rutile SnO2 in #136, aluminum atom occupying a tin lattice site neighboring an indium atom occupying a tin lattice site (AlSn–InSn), charge -1, spin 1/2, about Cs symmetry, nucleus: Sn with 6 O at 2.05 to 2.07 Å, 4.83 Å from the atom with the most spin
functional: r²SCAN on HSE06 geometries
remark: the isotropic part lacks core polarization
isotropic ¹¹⁹Sn hyperfine coupling a: 17.3 MHz
axial ¹¹⁹Sn hyperfine coupling b (A∥ = a + 2b): 0.44 MHz